Calculated properties

Task: estimate the result of a mean-field microkinetic model on RPBE//rev-vdW-DF2 (worse than guessing on published processes) for thermal ALD of Co on Co(0001) from Co(tmeda)Cl2, then AlH3(N(CH3)3) (doses: 10 Pa for 2 s then 100 Pa for 10 s, with 5 s purges, tmeda: tetramethylethylenediamine) (remark: this model missed its lab check; the model has no sink for the precursor's carbon, so any that stays limits growth; some by-products' volatility is assumed; saturation is unsure, as dense layers rebuild the surface; the cycles deposit an excess of the co-reactant's metal, with solid CoAl favoured; the co-reactant alone keeps depositing its own metal).
Answer: net Co deposition per ALD cycle at 100 °C 0.00 atoms/nm²

Task: estimate the result of a mean-field microkinetic model on RPBE//rev-vdW-DF2 (worse than guessing on published processes) for the Co/Si-terminated CoSi2(110) surface dosed with Co(tmeda)Cl2 and then SiH3Cl during thermal ALD of CoSi2 (doses: 10 Pa for 2 s then 100 Pa for 10 s, with 5 s purges, tmeda: tetramethylethylenediamine) (remark: this model missed its lab check; growth from the precursor alone may be false; the model has no sink for the precursor's carbon, so any that stays limits growth; some by-products' volatility is assumed; no growth of CoSi2; that may be false, as this functional puts deposition too far uphill; not yet steady).
Answer: net Co deposition per ALD cycle at 100 °C 0.0054 atoms/nm² and net Si deposition per ALD cycle at 100 °C 0.011 atoms/nm²